First-principles data

compound & symmetry & theory & result \\
\hline
Ba$_3$Ga$_4$Sn$_4$ & #71 & r2SCAN & Ga–Ga nearest-neighbor distance 2.43 angstrom; Ga–Sn nearest-neighbor distance 2.69 angstrom; Ba–Sn nearest-neighbor distance 3.60 angstrom \\
O4PbPt & #12 & r2SCAN+rVV10 & Pt–O nearest-neighbor distance 1.99 angstrom; Pb–O nearest-neighbor distance 2.22 angstrom \\
Y$_2$Co$_5$Ni$_5$ & #47 & r2SCAN & Co–Co nearest-neighbor distance 2.34 angstrom; Co–Ni nearest-neighbor distance 2.38 angstrom; Ni–Ni nearest-neighbor distance 2.43 angstrom; Y–Co nearest-neighbor distance 2.81 angstrom \\
Ti$_6$NbAl$_5$ & #65 & r2SCAN & Ti–Al nearest-neighbor distance 2.68 angstrom; Ti–Nb nearest-neighbor distance 2.76 angstrom \\
Ca$_3$Pd$_4$Sb$_2$ & #12 & r2SCAN & Pd–Sb nearest-neighbor distance 2.68 angstrom; Pd–Pd nearest-neighbor distance 2.71 angstrom; Ca–Pd nearest-neighbor distance 2.90 angstrom \\
C$_8$H$_8$I$_2$ & #14 & r2SCAN+rVV10 & C–H nearest-neighbor distance 1.08 angstrom; C–C nearest-neighbor distance 1.39 angstrom; C–I nearest-neighbor distance 2.21 angstrom \\
KLiCu$_2$Te$_2$ & #12 & r2SCAN & Cu–Cu nearest-neighbor distance 2.52 angstrom; Li–Cu nearest-neighbor distance 2.57 angstrom; Cu–Te nearest-neighbor distance 2.59 angstrom; K–Te nearest-neighbor distance 3.53 angstrom \\
Zr$_4$GaC$_2$Bi & #187 & r2SCAN & Zr–C nearest-neighbor distance 2.31 angstrom; Zr–Ga nearest-neighbor distance 2.98 angstrom; Zr–Bi nearest-neighbor distance 3.14 angstrom \\